First-principles data

Task: estimate the r2SCAN+rVV10 result for the reaction SiCl4(g) → SiCl3* + Cl* (dissociative adsorption) at two neighbouring top atoms (bare Si and bare Si) on otherwise hydrogen-terminated Si(111) surface (lateral cell area of 1.15 nm²) (remark: not checked against measurements).
Answer: E_ads before reaction (negative = bound) -0.35 eV and reaction energy relative to the separated reactants -2.58 eV

Q: What does ωB97M-V//r2SCAN+rVV10 give for the etch step (*O)2Si(OH)2 + HF(g) → (*O)2SiF(OH) + H2O(g) (HF replacing OH, with a neighbouring group of the surface as the proton's relay) on α-quartz SiO2(0001) with a geminal silanol density of 9.7 × 10^14 OH/cm² (A = 1.44 nm² per surface cell) (remark: not checked against measurements)?
A: The E_ads before reaction (negative = bound) is -0.46 eV, the ΔE (separated reactants → separated products) is -0.09 eV, the reaction energy from the separated reactants to the adsorbed products, before desorption is -0.46 eV and the energy of the desorbed gaseous product relative to its adsorbed state is 0.37 eV.